First-principles data

Within r2SCAN+rVV10, Hf0.75Zr0.25O2 (polar orthorhombic Pca2₁) doped with Ca on 6.25% of the cation sublattice and charge-balanced by vacancies on 3.12% of O sites (unstressed, one Hf23Zr7Ca2O62 special quasi-random structure, single-domain, long axis labelled 1, positive 3 along the polarization relative to the fluorite parent phase) (remark: not checked against measurements) is found to have a piezoelectric constant e33 of -1.22 C/m², a piezoelectric constant e31 of -1.01 C/m², a piezoelectric constant e32 of -1.48 C/m², a piezoelectric constant e15 of -0.15 C/m² and a piezoelectric constant e24 of 0.57 C/m².
Within r2SCAN molecular dynamics, one impact of a neutral 25 eV Kr atom on free-standing SLG (at normal incidence, lateral offsets 1.10 Å and 1.11 Å from two C atoms at the top, surface at 0 K) (remark: not checked against measurements; one trajectory, not a mean) is found to have a number of the slab's bonds left broken of 0.00.
An O atom (bonded to 1 In and 2 Ga; 3.16 Å from the defect) at an O vacancy holding one H (charge -1; as H on metal; the missing O was bonded to 1 In and 2 Ga; nearest metals Ga at 1.4 Å, Ga at 1.6 Å, In at 2.4 Å, Ga at 2.9 Å and Ga at 3.4 Å) in amorphous In-Ga oxide (In:Ga = 1:5) was studied in HSE06 on r2SCAN geometries (remark: such values missed their lab check; a learned potential made the glass; metals trap two of the electrons, and in HSE06 such forms are almost never as stable as charge +1), where its quadrupole coupling C_Q of ¹⁷O equals 5.85 MHz.
the gas-phase ion-pair formation e⁻ + SbH2(NEt2) → SbH2⁻ + NEt2⁺ (rearranged) + e⁻ was studied in CCSD(T)//ωB97X-D3(BJ) (remark: not checked against measurements), where its thermochemical threshold energy at 0 K equals 5.82 eV.
An O atom (bonded to 1 In, 1 Ga and 1 Zn; 2.57 Å from the defect) at interstitial H (charge +1; as a hydroxyl; nearest metals Ga at 2.4 Å, Ga at 2.6 Å, In at 2.6 Å, Zn at 2.8 Å and In at 3.3 Å) in amorphous In-Ga-Zn oxide (In:Ga:Zn = 1:4:1) was studied in LAK on r2SCAN geometries (remark: such values missed their lab check; a learned potential made the glass; includes a lasting rearrangement of the glass), where its quadrupole coupling C_Q of ¹⁷O equals -4.07 MHz.
A Ga atom (bonded to 4 O at 1.83 to 1.91 Å) (the higher in coupling of 2 such) in amorphous InGaZnO_x (In/Ga/Zn molar ratio 2/3/1) (undefected host, quenched structure no. 5) was studied in r2SCAN with semicore states (remark: such values missed their lab check; a learned potential made the glass), where its quadrupole coupling C_Q of ⁷¹Ga equals -15.7 MHz.
An O atom (neighbours Ga at 1.86 Å (which has 4 O), Ga at 1.98 Å (5 O), In at 2.18 Å (6 O), In at 2.26 Å (5 O); 3.97 Å from the defect) at an O vacancy (charge 0; the missing O was bonded to 2 In and 1 Ga; nearest metals In at 1.7 Å, In at 1.9 Å, Ga at 2.6 Å, Ga at 3.1 Å and Ga at 3.4 Å) in amorphous InGaZnO_x (In/Ga/Zn molar ratio 3/2/1) was studied in r2SCAN ΔSCF (remark: not checked against measurements; a learned potential made the glass), where its core-level O 1s binding-energy shift (relative to its element's mean in the defect-free film) equals 0.07 eV.
H2* → 2 H* on silicon-terminated tetragonal WSi2(112) precovered with 9.6 chlorine atoms per square nanometre (in-plane cell area 1.24 nm²) was studied in harmonic transition-state theory on r2SCAN+rVV10//rev-vdW-DF2 (remark: the same calculation in rev-vdW-DF2 missed its lab check on clean surfaces' barriers; the barrier may be far too high, as the path may not begin at the reactant's lowest pose; the saddle has no imaginary mode on a rigid slab; the surface itself rearranges; counts from the reactant's rearranged layer; the search may have missed a lower arrangement of the layer; may include a further rebuilding of the surface; DFT didn't follow the whole path), where its log10 of the reaction probability per collision from the gas (300 °C, if the layer doesn't block it) equals -6.9.